Simulation summary

Calculations on a N<sub>O</sub> center in B4 ZnO (charge +1, spin 1, about C1 symmetry, nucleus: O with 4 Zn at 1.96 to 1.98 Å, 3.14 Å from the atom with the most spin) with HSE06 hybrid DFT (remark: this charge is never the stable one) yield a spin-up minus spin-down p occupation in the atom's PAW sphere of 0.030 electrons.